| Crystal | Space group | Functional | Remark | Energy of mixing from PdSe2 and MoSe2 in the Pa-3 structure [meV/atom] |
|---|---|---|---|---|
| MoPdSe4 | P21/c | AM05 | doubtful: it includes the strain energy of another functional's geometry | -108.7 |